First-principles data

an extra C atom in amorphous TaN, mean over cells by r2SCAN meta-GGA (remark: not checked against measurements; a most stable site has a host atom moved to another place, and a lower one may have been missed; leaves out a cell with no converged saddle; a learned potential made the glass) -> zero-point correction to the activation energy of diffusion -0.04 eV